Co3PtCu3 in R3m, (11-20) surface plane, film 5.1 angstroms in thickness by MACE-MPA-0 (machine-learned potential) → surface energy γ 1.7 J/m2
TiAl in Pmma, (010) surface plane, film 17.4 angstroms in thickness by HSE → E_vac − EF 4.0 eV
Sc3Ru2Al in P4/mmm, (110) surface plane, film 4.6 angstroms in thickness by HSE → calculated energy gap 0.0 eV
In3SbSe2 in I4/mmm, neutral In antisite on the Sb site, periodic cell with 30 atoms by HSE12s → electronic density of states near the Fermi level (within about 0.4 eV) 0.270 states/eV per atom